HSE06+D3(BJ) gives a two-dimensional (2D) nanosheet of GeP (germanium phosphide) (R3m) (3-layer-thick film) (remark: doubtful) an IP of 5.32 eV. r2SCAN meta-GGA predicts that a two-dimensional (2D) nanosheet of ZrS2 (zirconium(IV) sulfide) has an IP of 6.82 eV. HSE06 hybrid DFT predicts that AuGaSe2(101) surface (P4_2/m) (film thickness 4.4 Å) has an IP of 6.14 eV. r2SCAN+D3(BJ) gives a two-dimensional (2D) nanosheet of CdI2 (cadmium(II) iodide) (P-3m1) (3-layer-thick film) an IP of 6.61 eV. HISS predicts that MgCu2SiSe3Te(010) surface (Cm) (film thickness 16.3 Å) has an IP of 6.43 eV. DFT (PBEsol) gives the (001) surface of CsInBr2 (C2/c) (16.7 Å film) an IP of 4.45 eV. HSE06 hybrid DFT predicts that the (100) face of MgSeO3 (magnesium selenite) (Pnma) (film thickness 5.9 Å) has an IP of 7.52 eV. r2SCAN meta-GGA gives Sn2BiSbSe5(010) surface (Cm) (film thickness 8.8 Å) an IP of 4.71 eV. DFT (PBEsol) gives CsTlCu2Cl4(010) surface (I222) (film thickness 7.9 Å) an IP of 5.68 eV. r2SCAN meta-GGA predicts that ordered CdS0.6Se0.2Te0.2(010) surface (Imm2) (film thickness 8.5 Å) has an IP of 5.55 eV. DFT-LDA predicts that a two-dimensional (2D) nanosheet of ordered W0.75Mo0.25S2 (Pm) (1-layer) has an IP of 5.97 eV. PBEsol+U predicts that ordered Sr0.5Ca0.5CrO4(100) surface (I-4m2) (film thickness 3.7 Å) has an IP of 6.90 eV. HISS predicts that Pb3SnSe4(110) surface (P4/mmm) (film thickness 6.1 Å) has an IP of 4.78 eV. DFT-LDA gives the (100) surface of Ba2PbF6 (Immm) (4.3 Å film) an IP of 6.11 eV. r2SCAN meta-GGA gives the (11-20) surface of LaSF (P-6m2) (16.4 Å film) an IP of 5.25 eV. HSE06 hybrid DFT gives LaScNiS3(010) surface (P2_1/m) (film thickness 9.3 Å) an IP of 4.38 eV. DFT (PBEsol) predicts that ordered PbSe0.4Te0.6(100) surface (Immm) (film thickness 6.7 Å) (remark: doubtful: the cells may differ in a second way, such as a distortion that only some of them made, so their differences needn't come from the stated change) has an IP of 4.58 eV. DFT (PBEsol) predicts that the (11-20) surface of Pb5STe4 (R-3m) (9.0 Å film) has an IP of 4.75 eV. HSE06 hybrid DFT gives the (11-20) surface of Ga2Al2NP3 (P3m1) (3.7 Å film) an IP of 6.37 eV. r2SCAN meta-GGA predicts that IrAsTe(001) surface (P2_1/c) (film thickness 12.4 Å) has an IP of 4.91 eV. DFT-LDA predicts that RbGeVCl6(11-20) surface (P312) (film thickness 6.5 Å) has an IP of 5.12 eV. HISS predicts that a neutral missing copper atom in a sheet of CuF3 (copper(III) fluoride) (calculated in a cell of 32 atoms) has an IP of 12.30 eV. r2SCAN meta-GGA gives Cs2CuBrCl6(100) surface (I4/mmm) (film thickness 7.5 Å) an IP of 7.01 eV. r2SCAN+rVV10 predicts that orthorhombic antiperovskite Sr3SiO(100) surface (film thickness 3.5 Å) has an IP of 2.55 eV.